PET-OMat-S (machine-learned potential) predicts that silver substituting for titanium (AgTi) in TiW7 (P-4m2) (1 out of 4) has a substitutional energy of 2.81 eV.
r2SCAN meta-GGA gives Cl substituting for N (next to 3 Hf and 3 Zr) in Hf3Zr5N8 (R-3m) (1 in 16) (remark: doubtful) a substitutional energy of 4.38 eV.
DFT (PBEsol) gives Hg substituting for Li in LiVN2 (I-42d) (1 in 8) a substitutional energy of 3.11 eV.
DFT (PBEsol) predicts that Zn substituting for Mg in BaCa2Mg (P4/mmm) (1 in 8) has a substitutional energy of -0.14 eV.
HSE06 hybrid DFT predicts that tellurium substituting for selenium (TeSe) (next to 1 In and 3 Sn) in In3Se8Sn3 (R-3m) (1 out of 16) has a substitutional energy of 0.44 eV.
mBEEF predicts that strontium substituting for calcium (SrCa) in CaS2Y (P6_3/mmc) (1 out of 8) (remark: doubtful: it includes the strain energy of another functional's geometry) has a substitutional energy of 0.02 eV.
r2SCAN meta-GGA gives phosphorus at a substitutional site (PC) in rhombohedral graphite (C) (R-3m) (1 out of 50) (remark: doubtful: it includes the strain energy of another functional's geometry) a substitutional energy of 3.38 eV.
MACE-MPA-0 (machine-learned potential) predicts that tantalum substituting for copper (TaCu) (site 1 of 2) in kesterite-type Cu2GeS4Zn (1 out of 10) has a substitutional energy of 1.64 eV.
rVV10 gives sulfur substituting for selenium (SSe) (site 6 of 7) in Hf3Se7Te3Zr2 (P3m1) (1 out of 21) a substitutional energy of -0.61 eV.
MACE-MPA-0 (machine-learned potential) gives mercury substituting for silver (HgAg) (site 1 of 2) in Ag2BaSe3SnTe (P1) (1 out of 8) a substitutional energy of 0.07 eV.
r2SCAN meta-GGA predicts that manganese substituting for rhodium (MnRh) in L12 Rh3Ta (Pm-3m) (1 out of 24) has a substitutional energy of 0.47 eV.
PET-OMat-S (machine-learned potential) predicts that Li substituting for Zn (next to 2 Ag, 2 Ti and 8 Zn) in TiAgZn6 (P4/mmm) (1 in 24) has a substitutional energy of -0.09 eV.
r2SCAN meta-GGA gives Nb substituting for Ti (6-fold site) in Ti2Ni (Fd-3m) (1 in 16) a substitutional energy of 0.55 eV.
r2SCAN+D4 predicts that selenium substituting for sulfur (SeS) (next to 2 Au) in AuLaS2 (Pc) (1 out of 16) has a substitutional energy of 0.46 eV.
MACE-MPA-0 (machine-learned potential) predicts that sodium substituting for calcium (NaCa) in CaO6Sn2Sr (Pmn2_1) (1 out of 4) has a substitutional energy of 3.89 eV.
DFT (PBEsol) predicts that nickel substituting for iridium (NiIr) in Al4EuIrSi2 (P4/mmm) (1 out of 4) has a substitutional energy of 1.03 eV.
PET-OMat-S (machine-learned potential) gives lead substituting for indium (PbIn) in In3Te4 (P-43m) (1 out of 12) a substitutional energy of -0.12 eV.
DFT (PBEsol) gives carbon substituting for germanium (CGe) (site 4 of 4) in Ge2SnTe3 (Cm) (1 out of 12) a substitutional energy of 4.19 eV.
HSE06 hybrid DFT gives germanium substituting for arsenic (GeAs) in As2Co2CuO8 (P-1) (1 out of 8) (remark: doubtful: it includes the strain energy of another functional's geometry) a substitutional energy of 0.59 eV.
rev-vdW-DF2 gives Sb substituting for Se in Te2Se (R3m) (1 in 16) (remark: doubtful: it includes the strain energy of another functional's geometry) a substitutional energy of 0.76 eV.
HSE06 hybrid DFT predicts that zinc substituting for aluminum (ZnAl) in AlAs6In5 (C2) (1 out of 4) (remark: doubtful) has a substitutional energy of 1.26 eV.
DFT (PBEsol) gives rhodium substituting for indium (RhIn) in delafossite AgInO2 (R-3m) (1 out of 7) a substitutional energy of 2.00 eV.
r2SCAN+rVV10 gives As substituting for Se in Sr2Fe3O3Se2 (Pbam) (1 in 8) (remark: doubtful: it includes the strain energy of another functional's geometry) a substitutional energy of 1.16 eV.
r2SCAN+D3(BJ)-ATM gives tungsten substituting for magnesium (WMg) in lithium niobate-type MgO3Ti (1 out of 8) a substitutional energy of 5.09 eV.
r2SCAN meta-GGA gives magnesium substituting for manganese (MgMn) (site 2 of 2) in CaMn2O6Sn (R3) (1 out of 8) a substitutional energy of -1.86 eV.
vdW-DF-cx predicts that palladium substituting for copper (PdCu) in AlCuIrRu (P4mm) (1 out of 8) (remark: doubtful: it includes the strain energy of another functional's geometry) has a substitutional energy of -0.65 eV.
PET-OMat-S (machine-learned potential) gives Mg substituting for Zn in HfPd9Zn2 (P4/mmm) (1 in 4) a substitutional energy of -0.65 eV.
r2SCAN meta-GGA predicts that Cl substituting for Te in cinnabar CdTe (P3121) (1 in 12) (remark: doubtful) has a substitutional energy of 0.11 eV.
r2SCAN meta-GGA predicts that copper substituting for magnesium (CuMg) (site 2 of 2) in HgMgS2 (Cm) (1 out of 8) has a substitutional energy of 3.35 eV.
HSE06 hybrid DFT gives iron substituting for zinc (FeZn) (site 1 of 3) in Hg2Se3Te2Zn3 (Cm) (1 out of 9) (remark: doubtful: it includes the strain energy of another functional's geometry) a substitutional energy of 0.55 eV.
optPBE-vdW gives titanium substituting for hafnium (TiHf) in AlHf4P (I422) (1 out of 16) (remark: doubtful: it includes the strain energy of another functional's geometry) a substitutional energy of 0.22 eV.
DFT (PBEsol) gives Ag substituting for Cu in delafossite YCuO2 (R-3m) (1 in 7) a substitutional energy of 0.48 eV.